DFT results

| crystal | space group | system | theory | cell volume per atom [Å³/atom] |
|---|---|---|---|---|
| Mn₃Ni₈Pt | P4/mmm | +1.2% biaxial strain in the (001) plane | DFT (PBE) | 11.9 |
| C₈Si₇Ta | P3m1 | - | PET-OMat-S (machine-learned potential) | 11.0 |